DFT results

Q: What does DFT (r2SCAN) give for LaPtSi [P-6m2]?
A: The hyperbolic window width is 0.12 eV and the mean interband ε″ (800–2500 nm) is 32.